{"formula": "monoclinic HfO₂(1̄11) hydroxylated to 2.3 bridged and 2.3 terminal OH groups/nm²", "case": "Hf atom (in C9H17HfN2O3; bonded to 2 N and 3 C, and to 2 O of the surface) of the adsorbed product of the step O-Hf(C5H5)(NMe2)2* + O3 → O-Hf(NMe2)2(C5H5O3)* (earlier: HfCp(NMe2)3 binds at O-H and loses NMe2 as HNMe2), coverage = 0.76/nm2", "xc": "PBEsol ΔSCF on r2SCAN+rVV10 geometries", "remark": "its lab check passed, but had no case like this; the product may have lower forms; less sure for a transition metal in a compound", "core-level Hf 4f7/2 binding-energy shift (relative to the substrate's own line) [eV]": -0.52}